elementary step RuO2* → RuO* + O* on CO-covered Ru(0001) with 3.9 preadsorbed CO per nm², slab cell with a surface area of 1.02 nm²
functional: rev-vdW-DF2
remark: this method missed its lab check on clean surfaces' barriers
energy barrier for the surface reaction from the adsorbed initial state: 0.50 eV
reverse barrier height, E_b,rev, from products at infinite separation on the surface: 1.07 eV